Simulation summary

Crystal, Symmetry, Case, Functional, Remark, Result
monoclinic HfO2, P21/c, "Mg on Hf's site next to W on Hf's site, in its lowest form at each charge", DD-r2SCAN, the supercell may bias an open shell's anisotropy; not checked against measurements, "minimum principal component of the elastic dipole tensor, charge state -1, Fermi level at the valence band maximum (positive for expansion) -10.4 eV; intermediate principal value of the elastic dipole tensor (positive = expansive) for charge state -1, Fermi level at the VBM -4.8 eV; largest principal elastic dipole component, q = -1, Fermi level referenced to and set at the VBM (positive sign for lattice dilation) -2.8 eV"
MgO, "Fm-3m, #225", "(F_O + Li_Mg) complex, in its lowest form at each charge", DD-r2SCAN, not checked against measurements, "minimum principal component of the elastic dipole tensor for q = 0 (positive = expansive) -0.5 eV; P2 (q = 0), elastic dipole tensor eigenvalue with P1 ≤ P2 ≤ P3 (positive for expansion) 0.3 eV; largest principal value of the elastic dipole tensor in charge state 0 (positive for lattice expansion) 0.3 eV"
Si-I, -, "(S_Si + Sn_Si) complex, in its lowest form at each charge", HSE06, -, "minimum principal component of the elastic dipole tensor, charge state +1, Fermi level at the valence band maximum (positive for expansion) 5.0 eV; intermediate principal value of the elastic dipole tensor (positive = expansive) for charge state +1, Fermi level at the VBM 7.4 eV; largest principal elastic dipole component, q = +1, Fermi level referenced to and set at the VBM (positive sign for lattice dilation) 7.4 eV"
4H-SiC, -, "(Ga_Si + S_C) complex, in its lowest form at each charge", DD-r2SCAN, not checked against measurements, "minimum principal component of the elastic dipole tensor, charge state +1, Fermi level at the valence band maximum (positive for expansion) 16.4 eV; intermediate principal value of the elastic dipole tensor (positive = expansive) for charge state +1, Fermi level at the VBM 19.5 eV; largest principal elastic dipole component, q = +1, Fermi level referenced to and set at the VBM (positive sign for lattice dilation) 21.6 eV"
monoclinic Ga2O3, -, "(Zr_Ga + O_i) complex, in its lowest form at each charge", HSE06, the pair may not be bound; the supercell may bias an open shell's anisotropy; not checked against measurements, "minimum principal component of the elastic dipole tensor, charge state +2, Fermi level at the valence band maximum (positive for expansion) 14.3 eV; intermediate principal value of the elastic dipole tensor (positive = expansive) for charge state +2, Fermi level at the VBM 19.0 eV; largest principal elastic dipole component, q = +2, Fermi level referenced to and set at the VBM (positive sign for lattice dilation) 22.7 eV"
rutile GeO2, "P4_2/mnm, #136", "Ag_i, in the lowest form on its migration path", r2SCAN, a rival form or path lies close; not checked against measurements, "minimum principal component of the elastic dipole tensor, charge state +1, Fermi level at the valence band maximum (positive for expansion) 18.2 eV; intermediate principal value of the elastic dipole tensor (positive = expansive) for charge state +1, Fermi level at the VBM 34.3 eV; largest principal elastic dipole component, q = +1, Fermi level referenced to and set at the VBM (positive sign for lattice dilation) 34.3 eV"
wurtzite GaN, -, "Nb_Ga, in its lowest form at each charge", DD-r2SCAN, not checked against measurements, "minimum principal component of the elastic dipole tensor, charge state +2, Fermi level at the valence band maximum (positive for expansion) 2.4 eV; intermediate principal value of the elastic dipole tensor (positive = expansive) for charge state +2, Fermi level at the VBM 11.5 eV; largest principal elastic dipole component, q = +2, Fermi level referenced to and set at the VBM (positive sign for lattice dilation) 11.5 eV"
HfZrO4, Pc, "La on Zr's site next to interstitial H, an ordered alloy, in its lowest form at each charge", HSE06, not checked against measurements, "minimum principal component of the elastic dipole tensor, charge state -2, Fermi level at the valence band maximum (positive for expansion) 13.0 eV; intermediate principal value of the elastic dipole tensor (positive = expansive) for charge state -2, Fermi level at the VBM 18.3 eV; largest principal elastic dipole component, q = -2, Fermi level referenced to and set at the VBM (positive sign for lattice dilation) 31.9 eV"
wurtzite AlN, "P6_3mc, #186", "(Ge_Al + Ti_Al) complex, in its lowest form at each charge", HSE06, the pair may not be bound; not checked against measurements, "minimum principal component of the elastic dipole tensor, charge state +2, Fermi level at the valence band maximum (positive for expansion) -1.3 eV; intermediate principal value of the elastic dipole tensor (positive = expansive) for charge state +2, Fermi level at the VBM -0.3 eV; largest principal elastic dipole component, q = +2, Fermi level referenced to and set at the VBM (positive sign for lattice dilation) 14.5 eV"
monoclinic ZrO2, P21/c, "Nb on Zr's site next to interstitial O, in its lowest form at each charge", DD-r2SCAN, not checked against measurements, "minimum principal component of the elastic dipole tensor, charge state -1, Fermi level at the valence band maximum (positive for expansion) -7.6 eV; intermediate principal value of the elastic dipole tensor (positive = expansive) for charge state -1, Fermi level at the VBM -5.1 eV; largest principal elastic dipole component, q = -1, Fermi level referenced to and set at the VBM (positive sign for lattice dilation) 3.7 eV"
wurtzite ZnO, "P6_3mc, #186", "Se_O, in its lowest form at each charge", DD-r2SCAN, not checked against measurements, "minimum principal component of the elastic dipole tensor for q = 0 (positive = expansive) 15.2 eV; P2 (q = 0), elastic dipole tensor eigenvalue with P1 ≤ P2 ≤ P3 (positive for expansion) 15.2 eV; largest principal value of the elastic dipole tensor in charge state 0 (positive for lattice expansion) 15.5 eV"
zinc-blende GaAs, "F-43m, #216", "(Ga_As + Te_As) complex, in its lowest form at each charge", r2SCAN, -, "minimum principal component of the elastic dipole tensor, charge state -1, Fermi level at the valence band maximum (positive for expansion) 7.7 eV; intermediate principal value of the elastic dipole tensor (positive = expansive) for charge state -1, Fermi level at the VBM 7.9 eV; largest principal elastic dipole component, q = -1, Fermi level referenced to and set at the VBM (positive sign for lattice dilation) 8.1 eV"